First-principles data

1. 2H-MoSe2:Cl (P63/mmc, 6.25% Se-site substitution, [Cl] = 2.0×10²¹ cm⁻³), bulk van der Waals crystal, ordered neutral dopants, lattice fixed at undoped-host r2SCAN+rVV10 values, 3m site, without spin-orbit coupling: LAK on r²SCAN+rVV10 geometries (remark: not checked against measurements; another form is close in energy, and other methods may prefer it; its carriers are neither clearly free nor bound) VBM shift upon doping, with host-core alignment -0.070 eV, VBM spectral weight 96 %, Cl share of the VB edge 0.5 %, difference in valence band edge energy between spin channels (minority minus majority) 0.104 eV
2. F-43m phase of ZnTe with Ga-for-Zn substitution at 6.25% of the Zn positions (doping level 1.1×10²¹ cm⁻³), neutral dopant repeated periodically, cell clamped at the dopant-free r2SCAN+rVV10 lattice, SO coupling ignored: LAK on r²SCAN geometries (remark: not checked against measurements; its carriers are neither clearly free nor bound) VBM shift upon doping, with host-core alignment -0.019 eV, VBM spectral weight 99 %, Ga share of the VB edge 0.6 %, difference in valence band edge energy between spin channels (minority minus majority) 0.023 eV
3. C2/m β-Ga2O3 with 1.67% Ti substitution on the Ga sublattice (6.3×10²⁰ dopants/cm³), neutral dopants periodically arranged on sites with 6-fold oxygen coordination, undoped lattice constants from r2SCAN, SOC omitted: DFT (r2SCAN) (remark: not checked against measurements; dopant states pin the Fermi level, so the carrier count is an estimate) VBM shift upon doping, with host-core alignment -0.011 eV, VBM spectral weight 100 %, Ti share of the VB edge 0.0 %, difference in valence band edge energy between spin channels (minority minus majority) 0.000 eV, conduction-band shift ΔE_c relative to the undoped crystal, aligned at the host cores 0.047 eV, conduction-band-edge spectral weight after doping 98 %
4. F-43m phase of ZnSe with Al-for-Zn substitution at 6.25% of the Zn positions (doping level 1.4×10²¹ cm⁻³), neutral dopants arranged periodically, fixed undoped r2SCAN cell, without spin-orbit interaction: LAK on r²SCAN geometries (remark: not checked against measurements) VBM shift upon doping, with host-core alignment -0.123 eV, VBM spectral weight 95 %, Al share of the VB edge 0.3 %, conduction-band shift ΔE_c relative to the undoped crystal, aligned at the host cores -0.100 eV, conduction-band-edge spectral weight after doping 99 %, aluminum character of the conduction band edge 3.5 %
5. cubic SrTiO3 (Pm-3m) with Nb on 6.25% of the Ti sites (1.0×10²¹ cm⁻³), periodic array of neutral dopants, at the undoped r2SCAN lattice, no spin-orbit coupling: TASK on r²SCAN geometries (remark: not checked against measurements; forms that distort the whole host were lower) VBM shift upon doping, with host-core alignment -0.076 eV, VBM spectral weight 99 %, Nb share of the VB edge 0.0 %, conduction-band shift ΔE_c relative to the undoped crystal, aligned at the host cores 0.031 eV, conduction-band-edge spectral weight after doping 97 %, niobium character of the conduction band edge 6.5 %
6. F-43m phase of BP with C-for-P substitution at 6.25% of the P positions (doping level 2.7×10²¹ cm⁻³), neutral dopants arranged periodically, fixed undoped r2SCAN cell, without spin-orbit interaction: DFT (r2SCAN) (remark: not checked against measurements) VBM shift upon doping, with host-core alignment 0.190 eV, VBM spectral weight 98 %, C share of the VB edge 4.2 %, conduction-band shift ΔE_c relative to the undoped crystal, aligned at the host cores 0.198 eV, conduction-band-edge spectral weight after doping 99 %, carbon character of the conduction band edge 0.7 %
7. α-Ga2O3 (R-3c) with Si on 3.12% of the Ga sites (1.3×10²¹ cm⁻³), periodic array of neutral dopants, at the undoped r2SCAN lattice, no spin-orbit coupling: TASK on r²SCAN geometries (remark: not checked against measurements) VBM shift upon doping, with host-core alignment -0.015 eV, VBM spectral weight 95 %, Si share of the VB edge 0.0 %, conduction-band shift ΔE_c relative to the undoped crystal, aligned at the host cores -0.093 eV, conduction-band-edge spectral weight after doping 99 %, silicon character of the conduction band edge 1.0 %
8. 2H-MoS2:Se (P63/mmc, 6.25% S-site substitution, [Se] = 2.3×10²¹ cm⁻³), layered bulk, neutral dopants in a periodic supercell, undoped r2SCAN+rVV10 lattice parameters, without SOC: r²SCAN on r²SCAN+rVV10 geometries (remark: not checked against measurements) VBM shift upon doping, with host-core alignment 0.003 eV, VBM spectral weight 100 %, Se share of the VB edge 1.4 %, conduction-band shift ΔE_c relative to the undoped crystal, aligned at the host cores -0.022 eV, conduction-band-edge spectral weight after doping 99 %, selenium character of the conduction band edge 3.4 %
9. Tc-doped 2H-MoTe2 (P63/mmc) with 4.17% of Mo sites substituted (5.4×10²⁰ cm⁻³), bulk van der Waals crystal, ordered neutral dopants, lattice fixed at undoped-host r2SCAN+rVV10 values, mm2 (C2v) site, without spin-orbit coupling: TASK on r²SCAN+rVV10 geometries (remark: not checked against measurements; another form is close in energy, and other methods may prefer it) VBM shift upon doping, with host-core alignment -0.025 eV, VBM spectral weight 95 %, Tc share of the VB edge 4.9 %, difference in valence band edge energy between spin channels (minority minus majority) 0.045 eV, conduction-band shift ΔE_c relative to the undoped crystal, aligned at the host cores -0.034 eV, conduction-band-edge spectral weight after doping 76 %
10. Os-doped 2H-MoS2 (P63/mmc) with 4.17% of Mo sites substituted (7.7×10²⁰ cm⁻³), bulk van der Waals crystal, ordered neutral dopants, lattice fixed at undoped-host r2SCAN+rVV10 values, mm2 (C2v) site, without spin-orbit coupling: LAK on r²SCAN+rVV10 geometries (remark: not checked against measurements) VBM shift upon doping, with host-core alignment -0.078 eV, VBM spectral weight 85 %, Os share of the VB edge 7.4 %, conduction-band shift ΔE_c relative to the undoped crystal, aligned at the host cores -0.023 eV, conduction-band-edge spectral weight after doping 71 %, osmium character of the conduction band edge 1.3 %
11. Ga-site-doped InGaZnO4 (R3m, La/(La + Ga) = 6.25 at.%, N_La = 7.7×10²⁰ cm⁻³), crystal with separate Ga and Zn layers, neutral dopants in a periodic supercell, undoped r2SCAN lattice parameters, without SOC: DFT (r2SCAN) (remark: not checked against measurements) VBM shift upon doping, with host-core alignment 0.018 eV, VBM spectral weight 96 %, La share of the VB edge 0.1 %, conduction-band shift ΔE_c relative to the undoped crystal, aligned at the host cores 0.098 eV, conduction-band-edge spectral weight after doping 93 %, lanthanum character of the conduction band edge 0.5 %
12. Pb-substituted AlN (P63mc, Al-site dopant fraction 2.78%, dopant concentration 1.3×10²¹ cm⁻³), neutral dopants arranged periodically, fixed undoped r2SCAN cell, without spin-orbit interaction: DFT (r2SCAN) (remark: not checked against measurements) VBM shift upon doping, with host-core alignment -0.005 eV, VBM spectral weight 85 %, Pb share of the VB edge 1.6 %, difference in valence band edge energy between spin channels (minority minus majority) 0.062 eV
13. Ge (Fd-3m) with Be on 3.12% of the Ge sites (1.4×10²¹ cm⁻³), periodic array of neutral dopants, at the undoped r2SCAN lattice, no spin-orbit coupling, conduction band edge taken at L: HSE06 on r²SCAN geometries (remark: not checked against measurements) VBM shift upon doping, with host-core alignment 0.260 eV, VBM spectral weight 97 %, Be share of the VB edge 3.1 %, conduction-band shift ΔE_c relative to the undoped crystal, aligned at the host cores 0.160 eV, conduction-band-edge spectral weight after doping 95 %, beryllium character of the conduction band edge 1.3 %
14. GaAlAs2 (P-4m2) with Te on 1.56% of the As sites (3.4×10²⁰ cm⁻³), ordered alloy, periodic array of neutral dopants, at the undoped r2SCAN lattice, no spin-orbit coupling: DFT (r2SCAN) (remark: not checked against measurements) VBM shift upon doping, with host-core alignment -0.026 eV, VBM spectral weight 99 %, Te share of the VB edge 1.1 %, conduction-band shift ΔE_c relative to the undoped crystal, aligned at the host cores -0.026 eV, conduction-band-edge spectral weight after doping 99 %, tellurium character of the conduction band edge 0.9 %
15. C-substituted AlN (P63mc, Al-site dopant fraction 6.25%, dopant concentration 3.0×10²¹ cm⁻³), periodic neutral doping, host r2SCAN lattice, single mirror plane at the site, without spin-orbit coupling: TASK on r²SCAN geometries (remark: not checked against measurements) VBM shift upon doping, with host-core alignment -0.042 eV, VBM spectral weight 66 %, C share of the VB edge 1.1 %, difference in valence band edge energy between spin channels (minority minus majority) 0.037 eV, conduction-band shift ΔE_c relative to the undoped crystal, aligned at the host cores -0.366 eV, conduction-band-edge spectral weight after doping 53 %
16. Cl-doped 2H-WSe2 (P63/mmc) with 2.08% of Se sites substituted (6.7×10²⁰ cm⁻³), layered bulk, neutral dopants in a periodic supercell, undoped r2SCAN+rVV10 lattice parameters, without SOC: TASK on r²SCAN+rVV10 geometries (remark: not checked against measurements) VBM shift upon doping, with host-core alignment -0.028 eV, VBM spectral weight 99 %, Cl share of the VB edge 0.2 %, difference in valence band edge energy between spin channels (minority minus majority) 0.014 eV, conduction-band shift ΔE_c relative to the undoped crystal, aligned at the host cores -0.055 eV, conduction-band-edge spectral weight after doping 90 %
17. As-doped InGaZnO4 (R3m, 11.1% of In sites substituted, 1.4×10²¹ cm⁻³), crystal with separate Ga and Zn layers, neutral dopants in a periodic supercell, undoped r2SCAN lattice parameters, C_s site symmetry, without SOC: LAK on r²SCAN geometries (remark: not checked against measurements; another form is close in energy, and other methods may prefer it) VBM shift upon doping, with host-core alignment 0.009 eV, VBM spectral weight 98 %, As share of the VB edge 0.0 %
18. AlP (F-43m) with C on 3.12% of the P sites (7.6×10²⁰ cm⁻³), periodic array of neutral dopants, at the undoped r2SCAN lattice, no spin-orbit coupling: HSE06 on r²SCAN geometries (remark: not checked against measurements) VBM shift upon doping, with host-core alignment 0.099 eV, VBM spectral weight 99 %, C share of the VB edge 2.1 %, conduction-band shift ΔE_c relative to the undoped crystal, aligned at the host cores 0.064 eV, conduction-band-edge spectral weight after doping 99 %, carbon character of the conduction band edge 0.7 %
19. Te-doped BAs (F-43m, 5.7×10²⁰ cm⁻³, 1.56% of As sites substituted), neutral dopants arranged periodically, fixed undoped r2SCAN cell, without spin-orbit interaction: DFT (r2SCAN) (remark: not checked against measurements) VBM shift upon doping, with host-core alignment -0.028 eV, VBM spectral weight 100 %, Te share of the VB edge 0.9 %, conduction-band shift ΔE_c relative to the undoped crystal, aligned at the host cores -0.058 eV, conduction-band-edge spectral weight after doping 99 %, tellurium character of the conduction band edge 4.4 %
20. ZnO (space group P63mc) with 1.39% Bi occupancy of the Zn sites (5.9×10²⁰ Bi atoms per cm³), neutral dopants arranged periodically, fixed undoped r2SCAN cell, without spin-orbit interaction: DFT (r2SCAN) (remark: not checked against measurements) VBM shift upon doping, with host-core alignment -0.007 eV, VBM spectral weight 97 %, Bi share of the VB edge 0.0 %, conduction-band shift ΔE_c relative to the undoped crystal, aligned at the host cores 0.184 eV, conduction-band-edge spectral weight after doping 84 %, bismuth character of the conduction band edge 4.0 %
21. C_B-doped cubic BN (F-43m) at 1.56% B-site occupancy (1.3×10^21 cm^-3), neutral dopants in a periodic supercell, lattice constants fixed at the undoped r2SCAN values, 3m site symmetry, without SOC: DFT (r2SCAN) (remark: not checked against measurements) VBM shift upon doping, with host-core alignment 0.051 eV, VBM spectral weight 85 %, C share of the VB edge 0.6 %, difference in valence band edge energy between spin channels (minority minus majority) 0.037 eV, conduction-band shift ΔE_c relative to the undoped crystal, aligned at the host cores 0.004 eV, conduction-band-edge spectral weight after doping 93 %
22. oxygen-doped 4H-SiC (P6_3mc) containing 1.3×10²¹ cm⁻³ of substitutional O_C (2.78% of that sublattice), ordered neutral k-site dopants, 4 Si neighbors, undoped-host lattice (r2SCAN), site sym. m, w/o SOC: LAK on r²SCAN geometries (remark: not checked against measurements; another form is close in energy, and other methods may prefer it) VBM shift upon doping, with host-core alignment -0.077 eV, VBM spectral weight 91 %, O share of the VB edge 1.1 %, conduction-band shift ΔE_c relative to the undoped crystal, aligned at the host cores -0.034 eV, conduction-band-edge spectral weight after doping 93 %, oxygen character of the conduction band edge 1.4 %
23. Ge (Fd-3m) with V on 3.12% of the Ge sites (1.4×10²¹ cm⁻³), periodic array of neutral dopants, at the undoped r2SCAN lattice, no spin-orbit coupling, conduction band edge taken at L: HSE06 on r²SCAN geometries (remark: not checked against measurements) VBM shift upon doping, with host-core alignment -0.163 eV, VBM spectral weight 74 %, V share of the VB edge 14 %, conduction-band shift ΔE_c relative to the undoped crystal, aligned at the host cores 0.128 eV, conduction-band-edge spectral weight after doping 76 %, vanadium character of the conduction band edge 3.0 %
24. molybdenum-doped GeO2 in the rutile (P42/mnm) structure (Mo on 4.17% of Ge sites, 1.5×10²¹ Mo atoms per cm³), neutral dopants arranged periodically, fixed undoped r2SCAN cell, without spin-orbit interaction: TASK on r²SCAN geometries (remark: not checked against measurements) VBM shift upon doping, with host-core alignment -0.024 eV, VBM spectral weight 99 %, Mo share of the VB edge 0.1 %, difference in valence band edge energy between spin channels (minority minus majority) 0.003 eV, conduction-band shift ΔE_c relative to the undoped crystal, aligned at the host cores 0.184 eV, conduction-band-edge spectral weight after doping 94 %
25. SiGe (F-43m) with O on 3.12% of the Ge sites (7.3×10²⁰ cm⁻³), ordered alloy, periodic array of neutral dopants, at the undoped r2SCAN lattice, site symmetry mm2, no spin-orbit coupling: TASK on r²SCAN geometries (remark: not checked against measurements) VBM shift upon doping, with host-core alignment -0.118 eV, VBM spectral weight 78 %, O share of the VB edge 0.9 %, conduction-band shift ΔE_c relative to the undoped crystal, aligned at the host cores -0.030 eV, conduction-band-edge spectral weight after doping 77 %, oxygen character of the conduction band edge 2.5 %
26. C2/m β-Ga2O3 with 1.67% B substitution on the Ga sublattice (6.3×10²⁰ dopants/cm³), neutral dopant in a periodic supercell, site coordinated by 4 O, undoped r2SCAN lattice parameters, C_s site symmetry, without SOC: LAK on r²SCAN geometries (remark: not checked against measurements; another form is close in energy, and other methods may prefer it) VBM shift upon doping, with host-core alignment -0.002 eV, VBM spectral weight 90 %, B share of the VB edge 0.0 %, conduction-band shift ΔE_c relative to the undoped crystal, aligned at the host cores 0.011 eV, conduction-band-edge spectral weight after doping 99 %, boron character of the conduction band edge 0.2 %
27. Be-doped GaP (F-43m, 3.9×10²⁰ cm⁻³, 1.56% of Ga sites substituted), neutral dopants arranged periodically, fixed undoped r2SCAN cell, without spin-orbit interaction: LAK on r²SCAN geometries (remark: not checked against measurements) VBM shift upon doping, with host-core alignment 0.037 eV, VBM spectral weight 99 %, Be share of the VB edge 0.4 %, conduction-band shift ΔE_c relative to the undoped crystal, aligned at the host cores 0.030 eV, conduction-band-edge spectral weight after doping 99 %, beryllium character of the conduction band edge 0.2 %
28. Al-doped InSb (F-43m, 4.5×10²⁰ cm⁻³, 3.12% of In sites substituted), neutral dopant repeated periodically, cell clamped at the dopant-free r2SCAN+rVV10 lattice, SO coupling ignored: LAK on r²SCAN geometries (remark: not checked against measurements) VBM shift upon doping, with host-core alignment -0.016 eV, VBM spectral weight 99 %, Al share of the VB edge 0.2 %, conduction-band shift ΔE_c relative to the undoped crystal, aligned at the host cores 0.004 eV, conduction-band-edge spectral weight after doping 100 %, aluminum character of the conduction band edge 1.1 %
29. F-43m 3C-SiC with 1.56% Pb occupancy of the Si site (7.6×10²⁰ cm⁻³), neutral dopants arranged periodically, fixed undoped r2SCAN cell, without spin-orbit interaction: DFT (r2SCAN) (remark: not checked against measurements) VBM shift upon doping, with host-core alignment 0.042 eV, VBM spectral weight 86 %, Pb share of the VB edge 3.6 %, conduction-band shift ΔE_c relative to the undoped crystal, aligned at the host cores 0.032 eV, conduction-band-edge spectral weight after doping 98 %, lead character of the conduction band edge 1.5 %
30. GaAs (F-43m) with Y on 3.12% of the Ga sites (6.9×10²⁰ cm⁻³), periodic array of neutral dopants, at the undoped r2SCAN lattice, no spin-orbit coupling: TASK on r²SCAN geometries (remark: not checked against measurements) VBM shift upon doping, with host-core alignment -0.055 eV, VBM spectral weight 98 %, Y share of the VB edge 3.1 %, conduction-band shift ΔE_c relative to the undoped crystal, aligned at the host cores 0.012 eV, conduction-band-edge spectral weight after doping 89 %, yttrium character of the conduction band edge 0.1 %
31. As-substituted ZnO (P63mc, Zn-site dopant fraction 6.25%, dopant concentration 2.6×10²¹ cm⁻³), periodic neutral doping, host r2SCAN lattice, single mirror plane at the site, without spin-orbit coupling: TASK on r²SCAN geometries (remark: not checked against measurements) VBM shift upon doping, with host-core alignment -0.011 eV, VBM spectral weight 66 %, As share of the VB edge 0.1 %, conduction-band shift ΔE_c relative to the undoped crystal, aligned at the host cores 0.350 eV, conduction-band-edge spectral weight after doping 80 %, arsenic character of the conduction band edge 6.0 %
32. GaN (space group P63mc) with 1.39% Zr occupancy of the Ga sites (6.1×10²⁰ Zr atoms per cm³), neutral dopants arranged periodically, fixed undoped r2SCAN cell, without spin-orbit interaction: TASK on r²SCAN geometries (remark: not checked against measurements) VBM shift upon doping, with host-core alignment -0.047 eV, VBM spectral weight 97 %, Zr share of the VB edge 0.1 %, conduction-band shift ΔE_c relative to the undoped crystal, aligned at the host cores -0.015 eV, conduction-band-edge spectral weight after doping 99 %, zirconium character of the conduction band edge 0.3 %